{"formula": "monoclinic HfO2, space group P21/c, doped with magnesium (6.25% of cation sites) and containing 3.12% compensating oxygen vacancies", "case": "unstressed, disorder represented by a single Hf30Mg2O62 quasirandom cell", "xc": "HSE06", "remark": "not checked against measurements", "shortest edge of the pseudocubic cell [Å]": 5.130, "middle edge of the pseudocubic cell [Å]": 5.150, "longest edge of the pseudocubic cell [Å]": 5.292}
{"formula": "C2H6* → C2H5* + H* on Cu(111)", "xc": "harmonic transition-state theory on optB88-vdW//rev-vdW-DF2", "remark": "the same calculation in rev-vdW-DF2 missed its lab check on barriers", "log10 of the forward rate constant in s⁻¹ (200 °C)": -3.6, "log10 of the forward rate constant in s⁻¹ (300 °C)": -1.0, "log10 of the forward rate constant in s⁻¹ (400 °C)": 0.8, "log10 of the backward rate constant in s⁻¹ (300 °C, per site at unit coverages)": 8.4, "log10 of the reaction probability per collision from the gas (300 °C)": -12.5}
{"formula": "Si(100)-(2×1) with the dangling bond of every dimer atom saturated by one Cl", "case": "Hf atom (in HfI3; bonded to 3 I, and to Cl of the surface) of reacted HfI4 (split into ClHfI3 (with Cl from the slab, with no bond to the surface) and I (on Si)), surface coverage 0.85 nm⁻²", "xc": "r²SCAN ΔSCF on r²SCAN+rVV10 geometries", "remark": "its lab check passed, but had no case like this; its calibration, in a metal, may not carry over; other products may be lower; less sure for a transition metal in a compound", "core-level Hf 4f7/2 binding energy (from the vacuum level of the adsorbate-free surface, calibrated to one measured line) [eV]": 22.55}
{"formula": "dissociation of adsorbed SiClF3 into adsorbed SiF3 and adsorbed Cl on the Ru/Si-terminated (110) surface of CsCl-type RuSi", "xc": "harmonic transition-state theory on r²SCAN+rVV10//rev-vdW-DF2", "remark": "the same calculation in rev-vdW-DF2 missed its lab check on barriers", "log10 of the forward rate constant in s⁻¹ (200 °C)": 5.0, "log10 of the forward rate constant in s⁻¹ (300 °C)": 6.2, "log10 of the forward rate constant in s⁻¹ (400 °C)": 7.1, "log10 of the backward rate constant in s⁻¹ (300 °C, per site at unit coverages)": 0.2, "log10 of the reaction probability per collision from the gas (300 °C)": -6.9}